Computed values

Compound  Space group  Case  Functional  Effective mass of electrons [mₑ]
Mg₅S₃Se₂  R3m  -  LDA  0.22
cadmium manganese telluride Cd₂MnTe₃  Cm  +2% uniaxial strain parallel to [010]  PBEsol  0.13